DFT results

Q: What does DFT-r2SCAN give for a Ga atom (bonded to 4 O; 3.47 Å from the defect) at an O vacancy holding one H (charge +1; as H on metal; the missing O was bonded to 3 In and 1 Ga; nearest metals In at 2.2 Å, Ga at 2.3 Å, In at 2.3 Å, In at 2.7 Å and Ga at 3.6 Å) in non-crystalline InGaZnO4 (remark: such values missed their lab check; a learned potential made the glass)?
A: The quadrupole interaction constant C_Q of the ⁷¹Ga nucleus is 6.2 MHz and the electric field gradient asymmetry parameter is 0.65.